1. monoclinic InPd8Se2 (space group Cm): r²SCAN DOS(E_F) 0.44 per eV per atom
2. monoclinic Sc2Se (space group C2/m): r²SCAN real part of the dielectric constant at a wavelength of 633 nm 4.2, imaginary relative permittivity (2nk) at 633 nm 13
3. Bi2Co2O7 (space group Fd-3m): r²SCAN+U ε_2 at 0.5 eV excluding the intraband (Drude) term 0.05, ε_2 at 0.75 eV excluding the intraband (Drude) term 0.12, ε_2 at 1 eV excluding the intraband (Drude) term 2.3, ε_2 at 1.25 eV excluding the intraband (Drude) term 12, ε_2 at 1.5 eV excluding the intraband (Drude) term 24, ε_2 at 2 eV excluding the intraband (Drude) term 8.1
4. tetragonal V2Hf2GeSi (space group P4mm): r²SCAN ε_2 at 0.5 eV excluding the intraband (Drude) term 47, ε_2 at 0.75 eV excluding the intraband (Drude) term 33, ε_2 at 1 eV excluding the intraband (Drude) term 30, ε_2 at 1.25 eV excluding the intraband (Drude) term 31, ε_2 at 1.5 eV excluding the intraband (Drude) term 29, ε_2 at 2 eV excluding the intraband (Drude) term 23